First-principles data

Sc(CN₂)F (Amm2, No. 38) by HSE06 hybrid DFT (remark: without LO-TO splitting) -> highest zone-center phonon 2140 cm⁻¹